Simulation summary

Q: What does non-SCC DFTB (tight binding) give for silica [C2/c] (+3% strain along the [001] axis, no transverse cell relaxation)?
A: The E_strain is 2.495 meV atom⁻¹ and the longitudinal stress in uniaxial tension (+) or compression (−) is 2.020 GPa.

Task: estimate the PET-OMat-S (machine-learned potential) result for BaMg₁₄Ga [Amm2] (+1% equibiaxial strain in (010), other strain components zero).
Answer: E_strain 1.032 meV atom⁻¹ and average of the two in-plane principal stresses (tension taken as positive) 0.657 GPa